Computed values

Crystal & Space group & Case & Theory & Result \\
\hline
TaNbO$_5$ & P2/m, no. 10 & - & DFT (PBEsol) & lattice constant a 5.661 Å; lattice constant b 3.550 Å; lattice constant c 12.00 Å; density 4.872 g/cm³; mean distance to the nearest neighbour 1.849 Å; β of the conventional cell 90.05 ° \\
W$_2$MoSi$_6$ & C222, no. 21 & - & DFT (PBE) & lattice constant a 4.616 Å; lattice constant b 8.004 Å; lattice constant c 6.637 Å; density 8.561 g/cm³; mean distance to the nearest neighbour 2.574 Å; shortest distance between two atoms 2.568 Å \\
Hf$_2$Ti$_7$ & Amm2, no. 38 & - & DFT (LDA) & lattice constant a 2.846 Å; lattice constant b 13.58 Å; lattice constant c 7.881 Å; density 7.548 g/cm³; mean distance to the nearest neighbour 2.644 Å; shortest distance between two atoms 2.519 Å \\
ZrNbCN & P4/mmm, no. 123 & substitutional vanadium on the Zr site, 25% V & DFT (PBE) & lattice constant a 3.181 Å; lattice constant c 4.476 Å; mean distance from the doped site to its 6 nearest neighbours 2.181 Å; change in volume per atom -3.999 % \\
As2SbTe3 & P3m1 & I substituting for Te (site 6 of 6), 1 in 18 & DFT (PBE) & lattice constant a 4.192 Å; mean distance from the doped site to its 6 nearest neighbours 3.243 Å; change in volume per atom 1.268 % \\
SnSi$_{11}$ & P$\bar{4}$m2, no. 115 & - & DFT (r2SCAN) & lattice constant a 3.909 Å; lattice constant c 16.62 Å \\
In$_3$GaSe$_3$S & P3m1, no. 156 & substitutional Cd on the In site (Cd$_\text{In}$) (next to 1 In and 3 S), 8.33% Cd & PBE+D3(BJ) & lattice constant a 3.936 Å; lattice constant c 16.13 Å; mean distance from the doped site to its 4 nearest neighbours 2.598 Å; change in volume per atom -0.659 % \\
Zr2TiPdSi4 & Pm & - & DFT (r2SCAN) & lattice constant a 5.037 Å; lattice constant b 3.704 Å; lattice constant c 7.209 Å; β of the conventional cell 90.31 ° \\